compound; space group; system; theory; result
Ge2 Pb1 Si1; P4̄m2, no. 115; -; SevenNet-l3i5 (machine-learned potential); lowest optical phonon at the zone centre (negative if imaginary) 75.40 cm⁻¹
zirconium mononitride; P6₃/mmc, no. 194; -; PBEsol; lowest optical phonon at the zone centre (negative if imaginary) 183.9 cm⁻¹
yttrium scandium nitride YSc₂N₃; Cmcm, no. 63; -0.75% uniaxial strain along [010]; PET-OMat-S (machine-learned potential); lowest optical phonon at the zone centre (negative if imaginary) 127.5 cm⁻¹
ordered In₀.₂₅Ga₀.₂₅Al₀.₅N; P3m1, no. 156; -; r2SCAN; lowest optical phonon at the zone centre (negative if imaginary) 86.98 cm⁻¹
HfNbN2; P-6m2; at 15 GPa; PBEsol; lowest optical phonon at the zone centre (negative if imaginary) 160.6 cm⁻¹
lanthanum rhodium silicide LaRhSi₃; I4mm, no. 107; +2.4% shear strain between [100] and [001]; r2SCAN; lowest optical phonon at the zone centre (negative if imaginary) 127.5 cm⁻¹
Hg3 S3 Se2 Te1 Zn3; P31m, no. 157; -; PET-OMAD-S (machine-learned potential); lowest optical phonon at the zone centre (negative if imaginary) 32.49 cm⁻¹
ordered Ba₀.₅Ca₀.₅HfO₃; P4/mmm, no. 123; -; PBEsol; "lowest optical phonon at the zone centre (negative if imaginary) -131.3 cm⁻¹; mean electronic relative permittivity 4.609; long-wavelength refractive index (mean over directions) 2.147; birefringence (extraordinary less ordinary index) 0.000"
Al1 Ga1 N1 P1; R3m, no. 160; at 5 GPa; PET-OMat-S (machine-learned potential); lowest optical phonon at the zone centre (negative if imaginary) 114.9 cm⁻¹
Al3 As1 P2; I4̄m2, no. 119; -; rev-vdW-DF2; lowest optical phonon at the zone centre (negative if imaginary) 105.7 cm⁻¹
yttrium scandium indium nitride YSc₂InN₄; P2/m, no. 10; -; PET-MAD-S 1.6 (machine-learned potential); lowest optical phonon at the zone centre (negative if imaginary) 123.9 cm⁻¹
zinc-blende AlP; F-43m; -2.4% biaxial strain in the (110) plane; PBE; lowest optical phonon at the zone centre (negative if imaginary) 439.8 cm⁻¹
C2 Hf1 Si1; P6₃mc, no. 186; at 2.5 GPa; PBEsol; lowest optical phonon at the zone centre (negative if imaginary) 43.39 cm⁻¹
potassium scandium titanium oxide KScTi₂O₆; Amm2, no. 38; -; SevenNet-l3i5 (machine-learned potential); lowest optical phonon at the zone centre (negative if imaginary) -90.04 cm⁻¹
scandium lead niobium oxide ScPb₂NbO₆; Pmm2, no. 25; -; PBEsol; "lowest optical phonon at the zone centre (negative if imaginary) -105.5 cm⁻¹; mean electronic relative permittivity 6.559; long-wavelength refractive index (mean over directions) 2.561"
ordered ZnS₀.₅Se₀.₅; P3m1, no. 156; +1.5% biaxial strain in the (0001) plane; LDA; "lowest optical phonon at the zone centre (negative if imaginary) 63.16 cm⁻¹; mean electronic relative permittivity 6.675; long-wavelength refractive index (mean over directions) 2.584"